crystal, space group, case, theory, remark, net spin on all the H atoms [electrons], net spin on all the In atoms [electrons], net spin on all the P atoms [electrons]
zinc-blende InP, "F-43m, #216", "hydrogen in an interstitial position (H_i), S = 1/2 center, net charge 0, symmetry ~C3v", DD-PBE0 on HSE06 geometries, this charge is never the stable one, 0.11, 0.48, 0.40